Calculated properties

the reaction Ti(CH3)2Cp2* → Ti(CH3)2(Cp)* + (Cp)* on Si/Ti-terminated C54-TiSi2(131) (axes a < b < c) was studied in optB88-vdW//rev-vdW-DF2 (remark: this method puts whole depositions too far uphill), where its ΔE of reaction with adsorbates at infinite separation equals -2.09 eV. the surface dissociation step Hf(NH2)F2* + * → Hf(NH)F2* + H* on Hf/N-terminated HfN(100) was studied in optB88-vdW//rev-vdW-DF2 (remark: this method puts whole depositions too far uphill), where its ΔE of reaction with adsorbates at infinite separation equals -0.33 eV. CNH2* dissociating to CNH* + H* on Al/Cu-terminated η2-CuAl(001) (b < c < a) was studied in r2SCAN+rVV10//rev-vdW-DF2 (remark: not checked against measurements), where its ΔE of reaction with adsorbates at infinite separation equals 0.12 eV. Within optB88-vdW//rev-vdW-DF2, the reaction H2O* + O* → 2 OH* on Si-terminated HfSi(210) (axes b < c < a) (remark: not checked against measurements) is found to have a ΔE of reaction with adsorbates at infinite separation of 0.11 eV. Within RPBE//r2SCAN+rVV10, the reaction O-H* + O-GeF3* → (O)2GeF2* + HF (later ligand exchange; following O-H* + GeF4 → O-GeF3* + HF; the grafted Ge is bonded to one O and one OH of the surface) on OH-covered a-SiO2 with 4.1 OH nm⁻² (cell cross-section 1.45 nm² parallel to the surface) (remark: not checked against measurements; one patch of a glass that a learned potential made) is found to have a reaction energy to the separated products of 0.28 eV, a reaction energy with products still adsorbed of 0.36 eV and a ΔE_des of the gaseous product of -0.08 eV. Within rev-vdW-DF2, the elementary step *CH3CHC → *CH2CHC + *H on tetragonal-phase MoSi2(110) with mixed Mo/Si termination (remark: not checked against measurements) is found to have a ΔE of reaction with adsorbates at infinite separation of 0.14 eV. Within HSE06-D3(BJ)//r2SCAN+rVV10, the reaction Al-N-H* + AlMe3 → Al-N-AlMe2* + CH4 (next cycle's ligand exchange; following N-H* + AlMe3 → N-AlMe2* + CH4 and then N-AlMe2* + NH3 → N-AlMe(NH2)* + CH4 and then N-AlMe(NH2)* + NH3 → N-Al(NH2)2* + CH4; the grafted Al is bonded to one N and two NH2 of the surface) on (0001)-oriented beta-Si3N4 with surface concentrations of 6.0 NH2/nm2 and 6.0 NH/nm2 (calculated in a cell of 1.50 square nanometers) (remark: not checked against measurements; other bonds change too) is found to have an energy of the separated products relative to the separated reactants of -2.38 eV, a reaction energy from isolated reactants to adsorbed products (before desorption) of -2.59 eV and an energy required to desorb the gaseous product of 0.21 eV. The ligand transfer F* + HCOOH → HCOO* + HF, which hands HCOO to a top Li atom (originally bonded to 5 F) on LiF(100) surface (simulation cell with a 1.18 nm² cross-section parallel to the surface) was studied in rev-vdW-DF2//r2SCAN+rVV10 (remark: not checked against measurements; the ligand ends on another atom), where its net reaction energy including product desorption, relative to the separated reactants equals 0.63 eV.